Computed values

Within CCSD(T)//ωB97X-D3(BJ), gaseous Ti(OtBu) (name: (tert-butoxo)titanium) (remark: not checked against measurements; a ground state's spin is unsure; spin-contaminated) is found to have a vertical ionization energy of 6.06 eV, an adiabatic ionization energy (the cation is rearranged) of 6.19 eV, a vertical electron affinity of 0.52 eV and an adiabatic electron affinity of 0.75 eV.

Within ωB97M-V/SMD//B3LYP-D4 with 12 explicit outer waters, [MoO3(C2H2O3)]2- (solvent: water) (trigonal bipyramidal, singlet, ligand bound by 1 alcohol O and 1 carboxyl O; ligand, in any protonation state: glycolate) is found to have a total intrinsic atomic orbital charge on the outer waters of -0.45 e.

Within r²SCAN+rVV10, the reaction NH2* + H* → NH* + H2(g) (elimination from an adsorbed fragment; the group's H leaves with the other site's H) at two neighbouring top atoms (Al-NH2 and Al-H) on AlN(0001) surface with spectator H adatoms away from the reaction site (θ_H = 0.75 ML, cell area 1.00 nm²) (remark: the surface rearranged as it relaxed) is found to have a Bader charge of the reacting Al atom at the transition state of 2.50 e and a Bader charge of the reacting N atom at the transition state of -1.87 e.

Within r2SCAN meta-GGA, Mn at the Σ11 (113)[1-10] STGB in bcc Mo (substitutional at a Mo site 2.0 Å from the GB plane, one solute per 0.99 nm²) (remark: this method missed its lab check) is found to have a segregation energy from a substitutional site in bulk Mo (negative if bound) of -0.13 eV.

Within vdW-DF2, CO adsorbed on the bare (111) facet of Ir (associative (non-dissociative) adsorption at 0.98 nm⁻²) is found to have a shortest bond from adsorbate C to surface Ir of 1.87 Å.

Within r²SCAN on HSE06 geometries, the (V_C + Ti_Si) complex in 4H-SiC (polytype: 4H, defect charge: +1, total spin: 1/2, C site: hexagonal, Si site: quasi-cubic, approx. defect point group: Cs) is found to have a net spin on all the C atoms of 0.20 electrons, a net spin on all the Si atoms of 0.40 electrons and a net spin on all the Ti atoms of 0.40 electrons.

Within r²SCAN+rVV10, AsH3 adsorbed on the bare (0001) facet of Ru (associative (non-dissociative) adsorption at 0.99 nm⁻²) (remark: at best metastable, as a reacted form is lower in r2SCAN+rVV10) is found to have a shortest bond from adsorbate As to surface Ru of 2.42 Å and a largest change in As-H bond length on adsorption of -0.007 Å.

A free-standing 0.57 nm diameter [10-10] nanowire of TaN (space group P-6m2) (12 atoms per unit cell, composition Ta6N6) was studied in RPBE on rescaled r²SCAN geometries (remark: not checked against measurements; run without spin, though it may be magnetic), where its excess energy over the bulk crystal (0 K) equals 1.364 eV/atom and its excess energy per nominal surface area (0 K) equals 2.83 J/m².

HI on Si-terminated Mo3Si(110) was studied in detailed balance with unit sticking on optB88-vdW//rev-vdW-DF2 (remark: the same calculation in rev-vdW-DF2 missed its lab check on binding energies; some starts fell apart, so it may be short-lived), where its log10 of the desorption rate constant in s⁻¹ (200 °C) equals 9.5, its log10 of the desorption rate constant in s⁻¹ (300 °C) equals 10.4 and its log10 of the desorption rate constant in s⁻¹ (400 °C) equals 11.0.

a short-circuited MoN(0001)/AlN(0001)/MoN(0001) capacitor with a wurtzite film and Mo-terminated electrodes (film thickness 8 cation planes, NiAs-type MoN electrodes strained to the film, sharp interfaces, single domain, plane index increasing in the direction of P) was studied in r²SCAN+rVV10 (remark: not checked against measurements), where its out-of-plane polar cation-anion offset in cation plane 1 equals 0.60 Å, its out-of-plane polar cation-anion offset in cation plane 2 equals 0.59 Å, its out-of-plane polar cation-anion offset in cation plane 3 equals 0.60 Å, its out-of-plane polar cation-anion offset in cation plane 4 equals 0.60 Å, its out-of-plane polar cation-anion offset in cation plane 5 equals 0.60 Å and its out-of-plane polar cation-anion offset in cation plane 6 equals 0.60 Å.

the aqueous cleavage of the Si-Cl bond of Si(OSiH3)(OH)2-Cl (a cluster model of SiO2 with leftover Cl) by F⁻ (associative pathway, 3 additional explicit waters, etchant concentration 1 mol/L) was studied in r²SCAN-D4/SMD//B3LYP-D4 (remark: this method missed its lab check), where its Gibbs energy barrier at 25 °C (largest rise from the reactants or any minimum reached first) equals 23.2 kJ/mol and its log10 of the Eyring rate per bond in s⁻¹ (25 °C, 1 mol/L of etchant) equals 8.7.

the MoSi2(10-11) surface reaction MoO2Br* → MoOBr* + O* (hexagonal crystal structure, Si-terminated slab) was studied in optB88-vdW//rev-vdW-DF2 (remark: this method puts whole depositions too far uphill), where its reaction energy (each species adsorbed separately) equals -0.08 eV.

Within ωB97M-V//ωB97X-D3(BJ), the gas-phase ion-pair formation e⁻ + AlH(iPr) → AlH⁻ + iPr⁺ + e⁻ (remark: not checked against measurements) is found to have a thermochemical threshold energy at 0 K of 8.57 eV.

GaN (P63mc) with Si on 6.25% of the N sites (2.7×10²¹ cm⁻³) (periodic array of neutral dopants, at the undoped r2SCAN lattice, no spin-orbit coupling) was studied in LAK on r²SCAN geometries (remark: not checked against measurements; the valence band edge is ill-defined), where its calculated mean energy of the second-lowest minority-spin impurity band in the gap (above the valence band edge) equals 0.94 eV, its calculated bottom of the second-lowest minority-spin impurity band in the gap (above the valence band edge) equals 0.68 eV, its calculated top of the second-lowest minority-spin impurity band in the gap (above the valence band edge) equals 2.11 eV, its filling of the second-lowest minority-spin impurity band in the gap equals 83 %, its share on Si of the second-lowest minority-spin impurity band in the gap equals 24 % and its share on Si's neighbors of the second-lowest minority-spin impurity band in the gap equals 30 %.

Within a collision-limit estimate on ωB97M(2)//PBE0-D3(BJ), the gas-phase reaction Fe(acnac)3 → Fe(acnac)2 + acnac (acnac: 4-methylamino-3-penten-2-onato) (remark: not checked against measurements; the functionals disagree widely; far from the other functionals; a ground state's spin is unsure) is found to have a log10 of an upper bound on the high-pressure rate constant in s⁻¹ (200 °C) of -4.8, a log10 of an upper bound on the high-pressure rate constant in s⁻¹ (300 °C) of 0.2 and a log10 of an upper bound on the high-pressure rate constant in s⁻¹ (400 °C) of 3.6.

An In atom (bonded to 5 O and 1 H; to 6 O without the defect; 1.92 Å from the defect) at an O vacancy holding two H (charge +2; as one H on metal and a hydroxyl; the missing O was bonded to 2 In, 1 Ga and 1 Zn; nearest metals Ga at 1.8 Å, In at 2.2 Å, Zn at 2.5 Å, In at 2.5 Å and In at 3.6 Å) in amorphous In-Ga-Zn oxide (In:Ga:Zn = 2:3:1) was studied in HSE06 on r²SCAN geometries (remark: such values missed their lab check, which had only other elements; a learned potential made the glass; the sign means little, as η is near 1), where its quadrupole coupling C_Q of ¹¹⁵In equals 181 MHz.

dissociation of surface-bound cyclo[CH(CH2CH3)CH2CH2CH2CH2] into cyclo[C(CH2CH3)CH2CH2CH2CH2]* and H* on NiSi2(111) terminated by Si was studied in harmonic transition-state theory on rev-vdW-DF2 (remark: this method missed its lab check on barriers), where its log10 of the forward rate constant in s⁻¹ (200 °C) equals -3.1, its log10 of the forward rate constant in s⁻¹ (300 °C) equals -0.4, its log10 of the forward rate constant in s⁻¹ (400 °C) equals 1.4, its log10 of the backward rate constant in s⁻¹ (300 °C, per site at unit coverages) equals -1.9 and its log10 of the reaction probability per collision from the gas (300 °C) equals -12.8.

Within ωB97M-V/SMD//B3LYP-D4 with no outer waters, the aqueous equilibrium [SiO2(C2H3O2)(OH)]²⁻ + C2H4O2 + H2O ⇌ [Si(C2H3O2)2(OH)4]²⁻ (ligand, in any protonation state: acetate) (remark: not checked against measurements, and ωB97M-V/SMD's mean absolute error on binding constants is 8.1 log units) is found to have a log10 of the equilibrium constant at 25 °C of 4.3 and a standard Gibbs energy of reaction at 25 °C of -24.3 kJ/mol.

Ti(CH3)Cl on the silicon-terminated (021) surface of C49-phase TiSi2 (lattice parameters a < c < b) was studied in optB88-vdW//rev-vdW-DF2 (remark: the same calculation in rev-vdW-DF2 missed its lab check), where its formation energy (against Ti(s), CH4(g), HCl(g) and H2(g)) equals -2.15 eV.

the aqueous conversion of [Si(C6H5O3)(OH)4]⁻ (trigonal bipyramidal, singlet, ligand bound by 1 phenolic O) to [SiO(C6H5O3)(OH)2]⁻ (tetrahedral, singlet, ligand bound by 1 phenolic O) (balanced by liquid water; ligand, in any protonation state: maltolate) was studied in ωB97M-V/SMD//B3LYP-D4 with no outer waters (remark: not checked against measurements), where its standard Gibbs energy change at 25 °C equals 3.6 kJ/mol.

Au adsorbed on free-standing single-layer SnO was studied in HSE06 hybrid DFT (remark: such sites, shapes and spins missed their lab check), where its height of the Au atom above the sheet's outer atomic plane (charge -2) equals 1.64 Å and its Bader charge of the Au atom (charge -2) equals -0.79 e.

Within r2SCAN meta-GGA, Ag_Si in Ti5Si3 (space group P63/mcm) (remark: not checked against measurements) is found to have a solution energy (against bulk Ag and bulk Si) of 3.01 eV.

Within r²SCAN+rVV10//rev-vdW-DF2, the reaction SiC* → C* + Si* on Al/Sc-terminated Al3Sc(111) (remark: the same calculation in rev-vdW-DF2 missed its lab check) is found to have an activation barrier from the adsorbed reactant of 0.47 eV.

Within CCSD(T)//ωB97X-D3(BJ), the gas-phase dissociation AlH2(OEt) → AlH(OEt) + H (remark: not checked against measurements) is found to have a bond dissociation energy at 0 K of 3.61 eV.

the gas-phase reaction Hf(NMe2)(OiPr)3 → Hf(OiPr)3 + NMe2 was studied in PBE0-D3(BJ) (remark: not checked against measurements), where its bond dissociation enthalpy at 298 K equals 363.4 kJ/mol and its reaction entropy at 298 K and 1 bar equals 204 J/(mol K).

Within r²SCAN+rVV10, GeCl4 adsorbed on amorphous Al2O3 surface with an OH density of 7.2 nm⁻² (cell footprint 1.11 nm²) (remark: includes a surface proton's move; one patch of a glass that a learned potential made; the slab has a lower form) is found to have a change in the cell's dipole moment on adsorption (positive if its positive end points outward) of -0.41 e Å, a zero-point correction to the adsorption energy of 0.07 eV and a harmonic entropy of adsorption (250 °C, 1 bar) of -175 J/(mol K).

Within DD-r²SCAN, the (C_O + C_O) complex in HfO2 (space group Pca21) (global-minimum configuration found for each charge state) (remark: not checked against measurements) is found to have a relaxation volume (charge +1, Fermi level at the valence band top) of 7.3 Å³ and a relaxation volume (charge +1, Fermi level at the conduction band bottom) of 9.1 Å³.

Ru_Nb in B-Nb2O5 was studied in DD-RSH-CAM (remark: less sure for a partly filled d or f shell; a charge may not be stable), where its transition level above valence band (+3/+2) equals 0.10 eV, its transition level below conduction band (+3/+2) equals 4.87 eV, its transition level above valence band (+2/+1) equals 1.56 eV, its transition level below conduction band (+2/+1) equals 3.41 eV, its transition level above valence band (+1/0) equals 1.69 eV and its transition level below conduction band (+1/0) equals 3.28 eV.

H2O adsorbed on monolayer WS2 (freestanding) (associative (non-dissociative) adsorption at 0.72 nm⁻²) was studied in r²SCAN+rVV10, where its deformation energy of the surface equals 0.00 eV, its deformation energy of the adsorbate equals 0.00 eV, its interaction energy of the deformed adsorbate and surface equals -0.14 eV, its nonlocal dispersion term of the adsorption energy equals -0.08 eV, its zero-point energy change on adsorption equals 0.02 eV and its highest harmonic wavenumber of the adsorbate equals 3878 cm-1.

Within r2SCAN meta-GGA, an O atom (bonded to 3 In and 1 Ga; 3.13 Å from the defect) at interstitial H (charge -1; as H on metal; nearest metals Zn at 1.7 Å, Ga at 1.7 Å, Ga at 3.1 Å, In at 3.4 Å and In at 3.4 Å) in amorphous InGaZnO4 (remark: such values missed their lab check; a learned potential made the glass; usually not the lowest form at this charge; includes a lasting rearrangement of the glass; the sign means little, as η is near 1) is found to have a quadrupole coupling C_Q of ¹⁷O of 3.75 MHz and a field-gradient asymmetry η of 1.

MeSO3H adsorbed on amorphous SiO2 with 4.1 F per nm² (coverage 0.69 per nm², intact) was studied in r²SCAN+rVV10 (remark: one small patch, and a learned potential made the glass; the surface is metastable, as it has a lower form), where its deformation energy of the surface equals 0.05 eV, its deformation energy of the adsorbate equals 0.02 eV, its interaction energy of the deformed adsorbate and surface equals -0.76 eV and its nonlocal dispersion term of the adsorption energy equals -0.30 eV.

Randomly placed interstitial N atoms in Cu (space group Fm-3m) (5.8 per 100 lattice sites, atoms at rest, averaged over directions) was studied in LDA + Kubo-Greenwood on PBEsol geometries (remark: not checked against measurements), where its residual resistivity equals 60.2 μΩ cm and its residual resistivity per defect concentration equals 10 μΩ cm per % of sites.